Computed values

monoclinic AuSnBi (space group Cm, monoclinic), with the lattice vectors of InSnBi
functional: DFT-HSE06
theoretical band gap: 0.00 eV